Ce5 S6 Y1 (C2/m)
functional: r2SCAN
volume per atom: 23.8 Å3/atom

Sn2 Zn4 Zr3 (C2/m)
functional: r2SCAN
volume per atom: 18.8 Å3/atom